Calculations on gaseous Co(NH2)(iPr-amd) (name: amido(N,N'-diisopropylacetamidinato)cobalt) with ωB97M-V//ωB97X-D3(BJ) (remark: not a one-electron transition, so may not be a spectrum's first strong band) yield a Co 3d share of the orbital emptied by vertical ionization of 90 %, a N 2p share of the orbital emptied by vertical ionization of 7 % and a root-mean-square radius of the orbital emptied by vertical ionization of 1.0 Å.
With BEEF-vdW on rev-vdW-DF2 geometries, we obtain for an ordered monolayer of the phosphonic acid C10H6F17O3P (R-PO(OH)2 → RPO3* + H2, R = 1H,1H,2H,2H-perfluorodecyl) on Rh(111) (clean surface) (3.22 molecules per square nanometre, with 2 in the computational cell) (remark: this kind of calculation missed its lab check; such changes were mostly too negative) a change in work function on coating of 1.32 eV.
Calculations on aqueous Ti-O scission with HCl as the etching species (Ti(OH)<sub>2</sub>F-OTi(OH)<sub>3</sub> cluster for TiO<sub>2</sub>) (extra explicit H2O: 3, etchant: 1 mol/L, preassociated, pathway: metal binds incoming ligand first) with PBE0-D3(BJ)/SMD//B3LYP-D4 (remark: this method missed its lab check; a lower path may exist; the metal has fewer neighbors than in many solids, so may react far more easily than its film; the metal may hold too few waters; ωB97M-V's barriers on metals are below measured ones; forms with a further bridge, which can be much lower, were left out) yield a Gibbs energy barrier at 25 °C (largest rise from the reactants or any minimum reached first) of 46.7 kJ/mol and a log10 of the Eyring rate per bond in s⁻¹ (25 °C, 1 mol/L of preassociated etchant) of 4.6.
With r2SCAN, we obtain for a Ga atom (bonded to 5 O; to 6 O without the defect; 2.07 Å from the defect) at an O vacancy (charge +2; the missing O was bonded to 1 In and 3 Ga; nearest metals Ga at 2.1 Å, Ga at 2.2 Å, Ga at 2.3 Å, In at 2.5 Å and Ga at 3.1 Å) in amorphous In-Ga-Zn-O (In:Ga:Zn = 1:4:1) (remark: such values missed their lab check; a learned potential made the glass; includes a lasting rearrangement of the glass) a quadrupole coupling C_Q of ⁷¹Ga of -16.8 MHz and a field-gradient asymmetry η of 0.63.
With harmonic transition-state theory on r2SCAN+rVV10//rev-vdW-DF2, we obtain for the reaction MoH2Cp2* → MoH2(Cp)* + (Cp)* on Si-terminated tetragonal MoSi2(112) precovered with 3.6 N(CH3)2 per nm² (supercell area of 1.65 nm²) (remark: the same calculation in rev-vdW-DF2 missed its lab check on clean surfaces' barriers; a lower path may have been missed; DFT didn't follow the whole path; may be too fast, as any rise to the separated fragments isn't counted) a log10 of the forward rate constant in s⁻¹ (200 °C) of -4.7, a log10 of the forward rate constant in s⁻¹ (300 °C) of -1.5, a log10 of the forward rate constant in s⁻¹ (400 °C) of 0.8 and a log10 of the reaction probability per collision from the gas (300 °C, if the layer doesn't block it) of -13.7.
With r2SCAN+rVV10, we obtain for a free-standing (101) film of 10 cation layers cut from polar orthorhombic (Pca21) HfO2 (polar axis c, bare) (remark: not checked against measurements; it may have no barrier to the lower form; only metastable; the k-mesh can miss a band edge) an electron affinity (polarization's positive face) of 1.89 eV.
With DD-r2SCAN, we obtain for a Nb<sub>Zr</sub>-Si<sub>Zr</sub> pair in monoclinic zirconia (most stable geometry for each charge state) (remark: not checked against measurements) a relaxation volume (charge +1, Fermi level at the valence band top) of -5.4 Å³, a relaxation volume (charge +1, Fermi level at the conduction band bottom) of -5.1 Å³, a slope of the formation energy with tensile biaxial strain in the (001) plane (charge +1, Fermi level at the valence band top) of 178 meV/% and a slope of the formation energy with tensile strain under uniaxial stress along [100] (charge +1, Fermi level at the valence band top) of 26 meV/%.
With r2SCAN, we obtain for ordered Be-for-Ge substitution (1 per 16 Ge sites) in germanium (#227) (neutral Ge<sub>15</sub>Be supercell, space group R3m, uniaxial tension along [111], all other stress components relaxed) a strain energy (at 15% tensile strain) of 156.7 meV/atom, a strain energy (at 17.5% tensile strain) of 205.1 meV/atom, a strain energy (at 20% tensile strain) of 256.3 meV/atom, a strain energy (at 21.1% tensile strain) of 279.2 meV/atom, a strain energy (at 22.5% tensile strain) of 308.3 meV/atom and a strain energy (at 25% tensile strain) of 339.3 meV/atom.
With finite-field PBEsol, we obtain for those unreacted O-H bonds that were held in place (5 per cell) around the step O-H* + Hf(MeCp)2Me(OMe) → O-Hf(MeCp)Me(OMe)* + MeCpH on (101) surface of α-cristobalite SiO<sub>2</sub> with 4.9 Q³ silanols/nm² (1.6 nm² surface cell) (remark: not checked against measurements; each bond is taken as a local mode) a summed infrared intensity of their stretches (before the step, field normal to the surface) of 35 km/mol.
With r2SCAN + harmonic transition-state theory, we obtain for a Si dangling bond (Si₂Ge back-bonds) near the interface of SiO<sub>2</sub> with Si<sub>0.75</sub>Ge<sub>0.25</sub>(110) strained to the Si lattice (0.8 Å into the Si0.75Ge0.25 from interface 2, total charge +1, reaction: Si-H → bare Si + H in a nearby bond) (remark: one path at one site in one model; the products have a lower arrangement; only H's modes are counted; no tunnelling; the same calculation in HSE06 missed its lab check) a kinetic isotope effect on the reverse rate, hydrogen over deuterium (at 125 °C) of 2.0 and a kinetic isotope effect on the reverse rate, hydrogen over deuterium (at 400 °C) of 1.6.
With BEEF-vdW on rescaled rev-vdW-DF2 geometries, we obtain for P out-diffusion at the Al/Sc-terminated Al<sub>3</sub>Sc(111) surface (1.1 P/nm², most stable site at 2.15–4.3 Å depth → most stable site at depth ≤ 2.15 Å) (remark: not checked against measurements; a host atom moved far off its site; metastable, as a structure with a displaced host atom lies over 1 eV lower; the saddle leads to a state with a displaced host atom; not the effective barrier, as the route passes a lower minimum that would trap the atom) an energy of the saddle point relative to the starting site (without zero-point energy) of 0.30 eV.
With B3LYP-D4/C-PCM, we obtain for the second transition state in the aqueous oxidation of the Si-Si bond of SiH3-SiH3 (a cluster model of silicon) by HO2⁻ (1 further explicit water, etchant at 1 mol/L, multistep oxidation; at this point: Si-O forms, Si-Si breaks and O-O breaks) a Si-Si distance (bond to the leaving group) of 2.473 Å, a magnitude of the imaginary frequency of 453 cm-1, a Si-O distance (forming bond) of 2.532 Å and an angle between the forming bond and the bond to the leaving group of 41 degrees.